DFT results

crystal & symmetry & theory & result \\
\hline
Ca5Pt2Sn5 & C2/m & r²SCAN & interband ε2 (3 eV) 13; interband ε2 (5 eV) 5.3 \\
NpSb3S6 & P21/m & r2SCAN+rVV10 & formation energy -0.8 eV/atom \\
PtS2 & P63mc & r2SCAN+rVV10 & bulk modulus 51 GPa \\
ThCr2Si2-type PuCo$_{2}$Si$_{2}$ & - & r²SCAN & resistivity times mean free path along worst axis 125 ×10⁻¹⁶ Ω m² \\
TiAl$_{3}$ & P6$_{3}$/mmc & r²SCAN & unscreened plasma energy of free electrons 4.47 eV; lowest plasmon 16.83 eV; sunlight absorbed by an opaque piece 44 %; daylight through a 10 nm film 21 %; width of hyperbolic range 0.00 eV; mean interband ε2 from 800 to 2500 nm 31 \\
C20H14O10Zn & P-1 & r2SCAN+rVV10 shifted to the HSE06 gap & refractive index at 589 nm (at 10° from b) 1.57; refractive index at 589 nm (at 29° from a) 1.93; refractive index at 589 nm (at 26° from c) 2.32 \\
LuNiBC & P4/nmm & r²SCAN & colour CIELAB (L*) 76; colour CIELAB (a*) 1; colour CIELAB (b*) 0.00; colour CIELAB (C*) 1 \\
Mg$_{5}$PtAu$_{4}$ & P4/mmm & r²SCAN & width of hyperbolic range 0.00 eV; mean interband ε2 from 800 to 2500 nm 34 \\
Na$_{4}$NiTeO$_{6}$ & P$\bar{1}$ & r2SCAN+U & sizes of spin moments (with spin-orbit coupling, Ni) 1.69 μB; net spin moment (with spin-orbit coupling) 2.00 μB per formula unit \\
MgIn$_{2}$Sn & P4mm & r²SCAN & electrons per atom (filled shells, Sn 5p) 2.8; band centre from the Fermi level (filled shells, Sn 5p) -3.01 eV \\
Na2PtF6 & P42/mnm & r²SCAN & r2SCAN gap without the coupling 3.22 eV \\
Zn$_{2}$Ta$_{2}$O$_{7}$ & C2/c & HSE & theoretical band gap 5.4 eV \\
Sn$_{3}$As$_{2}$S$_{6}$ & P$\bar{3}$ & r2SCAN+rVV10 shifted to the HSE06 gap & refractive index at 589 nm (across c) 3.85; refractive index at 589 nm (along c) 3.65 \\
Tl2AlCr2Te6 & C2/m & r2SCAN+rVV10 & states at the Fermi level per eV per atom of its element (Tl 6s) 0.14; states at the Fermi level per eV per atom of its element (Tl 6p) 0.044; states at the Fermi level per eV per atom of its element (Al 3p) 0.088; states at the Fermi level per eV per atom of its element (Cr 3d) 0.14; states at the Fermi level per eV per atom of its element (Te 5s) 0.005; states at the Fermi level per eV per atom of its element (Te 5p) 0.45 \\
PaOsSn & P-62m & r²SCAN & interband ε2 (0.5 eV) 24; interband ε2 (0.75 eV) 21; interband ε2 (1 eV) 26; interband ε2 (1.25 eV) 27; interband ε2 (1.5 eV) 23; interband ε2 (2 eV) 24 \\
Ti$_{3}$InCN & P$\bar{3}$m1 & r²SCAN & field gradient Vzz (In) -22.4 ×10²¹ V/m²; field gradient's asymmetry (In) 0.00; quadrupole coupling size (In) 419 MHz; highest NQR line (In) 69.8 MHz; field gradient Vzz (C) 0.50 ×10²¹ V/m²; field gradient's asymmetry (C) 0.00 \\
Nb$_{3}$V$_{2}$Ru & Cmmm & r²SCAN & mean Bader basin volume (Nb) 16.3 Å³; mean Bader basin volume (V) 12.8 Å³; mean Bader basin volume (Ru) 19.7 Å³ \\
SnV$_{2}$WO$_{8}$ & Cmmm & r2SCAN+U shifted to the HSE06 gap & theoretical onset above band gap 0.54 eV; onset of direct absorption at 10 per μm 2.05 eV; direct absorption at 589 nm 11 per μm; efficiency of an ideal solar cell 0.5 μm thick by direct absorption 21.4 % \\
Sc$_{4}$Pd$_{5}$Pt$_{4}$ & I4/m & r²SCAN & states at Fermi level with spin-orbit coupling 0.42 per eV per atom \\
Li$_{2}$EuSiS$_{4}$ & I$\bar{4}$2m & HSE & theoretical least direct gap 2.63 eV \\
YMg$_{2}$Pd$_{4}$Sn & R$\bar{3}$m & r²SCAN & width of hyperbolic range 0.00 eV; mean interband ε2 from 800 to 2500 nm 36 \\
CsTiCl5 & Imm2 & r2SCAN+rVV10 & volume 37 Å³/atom \\
Ra2LuPoO6 & Fm-3m & r²SCAN & volume 16 Å³/atom \\
CaY5 & Amm2 & r²SCAN & states at the Fermi level per eV per atom of its element (Ca 3d) 0.39; states at the Fermi level per eV per atom of its element (Y 4d) 0.77 \\
Sc$_{3}$TaRu$_{4}$ & I4/mmm & r²SCAN & reflectance (450 nm) 48 %; reflectance (550 nm) 48 %; reflectance (633 nm) 52 %; reflectance (650 nm) 52 % \\
SmMgTl & P$\bar{6}$2m & r²SCAN & absorption of a small sphere in water (400 to 700 nm) 15 μm²/μm³; absorption of a small sphere in water (700 to 1350 nm) 3.6 μm²/μm³ \\
Fe$_{3}$ZnN & R$\bar{3}$m & r²SCAN & shear modulus 76.8 GPa; Young's modulus 200 GPa; Poisson ratio 0.30; density 7.38 g/cm³; hydrostatic bulk modulus 166 GPa; universal anisotropy index 0.13 \\
Ba$_{2}$Mn$_{3}$Sb$_{2}$O$_{2}$ & I4/mmm & r²SCAN & electrons per atom (filled shells, Sb 5p) 4.5; band centre from the Fermi level (filled shells, Sb 5p) -3.19 eV; electrons per atom (filled shells, O 2p) 5.3; band centre from the Fermi level (filled shells, O 2p) -4.22 eV \\
Fr6Zn2O5 & Cm & r2SCAN+rVV10 & mean Bader charge (Fr) 0.79 e; mean Bader charge (Zn) 1.07 e; mean Bader charge (O) -1.37 e \\
Cm3P2S & Immm & r²SCAN & volume 24 Å³/atom \\
BaPtAuSn$_{2}$ & P4/nmm & r²SCAN & electrons per atom (filled shells, Ba 5p) 6.0; band centre from the Fermi level (filled shells, Ba 5p) -13.47 eV; electrons per atom (filled shells, Pt 5d) 9.1; band centre from the Fermi level (filled shells, Pt 5d) -3.39 eV; electrons per atom (filled shells, Au 5d) 9.7; band centre from the Fermi level (filled shells, Au 5d) -4.64 eV \\
Cu$_{2}$TeS$_{3}$ & Cc & HSE & theoretical least direct gap 1.90 eV; theoretical band gap with spin-orbit coupling 1.47 eV; theoretical least direct gap with spin-orbit coupling 1.82 eV \\